Zr$_5$NiPb$_3$ [P6$_3$/mcm]; r2SCAN; V$_{zz}$(Ni): 2.07 ×10²¹ V/m²; nickel electric field gradient (EFG) asymmetry parameter: 0.00; abs(C$_Q$) for Ni: 8.12 MHz; highest pure quadrupole resonance frequency of nickel: 4.06 MHz; V$_{zz}$(Pb): 21.5 ×10²¹ V/m²; lead electric field gradient (EFG) asymmetry parameter: 0.94
BeCdSn$_2$As$_4$ [I$\bar{4}$2m]; r²SCAN+rVV10; V$_{zz}$(Be): -0.015 ×10²¹ V/m²; beryllium electric field gradient (EFG) asymmetry parameter: 0.00; abs(C$_Q$) for Be: 0.019 MHz; highest pure quadrupole resonance frequency of beryllium: 0.009 MHz; V$_{zz}$(Cd): 4.79 ×10²¹ V/m²; cadmium electric field gradient (EFG) asymmetry parameter: 0.00
Sr2H3Cl [P-3m1]; r2SCAN; V$_{zz}$(Sr): 5.25 ×10²¹ V/m²; strontium electric field gradient (EFG) asymmetry parameter: 0.00; abs(C$_Q$) for Sr: 38.7 MHz; highest pure quadrupole resonance frequency of strontium: 6.46 MHz; V$_{zz}$(Cl): -0.108 ×10²¹ V/m²; chlorine electric field gradient (EFG) asymmetry parameter: 0.00
ordered Hf$_{0.5}$Ti$_{0.5}$N [R$\bar{3}$m]; r2SCAN; V$_{zz}$(Hf): 0.21 ×10²¹ V/m²; hafnium electric field gradient (EFG) asymmetry parameter: 0.00; abs(C$_Q$) for Hf: 16.9 MHz; highest pure quadrupole resonance frequency of hafnium: 3.61 MHz; V$_{zz}$(Ti): -0.10 ×10²¹ V/m²; titanium electric field gradient (EFG) asymmetry parameter: 0.00
Sr$_2$NiRh$_3$Sb$_4$ [P$\bar{4}$m2]; r2SCAN; V$_{zz}$(Sr): 1.17 ×10²¹ V/m²; strontium electric field gradient (EFG) asymmetry parameter: 0.67; abs(C$_Q$) for Sr: 8.64 MHz; highest pure quadrupole resonance frequency of strontium: 1.39 MHz; V$_{zz}$(Ni): -0.34 ×10²¹ V/m²; nickel electric field gradient (EFG) asymmetry parameter: 0.00
LaRuAl$_4$Ge$_2$ [P4/mmm]; r2SCAN; V$_{zz}$(La): 6.28 ×10²¹ V/m²; lanthanum electric field gradient (EFG) asymmetry parameter: 0.00; abs(C$_Q$) for La: 31.3 MHz; highest pure quadrupole resonance frequency of lanthanum: 6.70 MHz; V$_{zz}$(Ru): -1.13 ×10²¹ V/m²; ruthenium electric field gradient (EFG) asymmetry parameter: 0.00
VSb$_2$F$_8$ [C2/c]; r²SCAN+U; V$_{zz}$(V): -1.23 ×10²¹ V/m²; vanadium electric field gradient (EFG) asymmetry parameter: 0.33; abs(C$_Q$) for V: 1.54 MHz; highest pure quadrupole resonance frequency of vanadium: 0.327 MHz; V$_{zz}$(Sb): -36.2 ×10²¹ V/m²; antimony electric field gradient (EFG) asymmetry parameter: 0.04
Ba$_6$SbS$_2$Cl$_3$ [C2/m]; r²SCAN+rVV10; V$_{zz}$(Sb): 3.17 ×10²¹ V/m²; antimony electric field gradient (EFG) asymmetry parameter: 0.12; abs(C$_Q$) for Sb: 41.7 MHz; highest pure quadrupole resonance frequency of antimony: 12.5 MHz; V$_{zz}$(S): 1.28 ×10²¹ V/m²; sulfur electric field gradient (EFG) asymmetry parameter: 0.03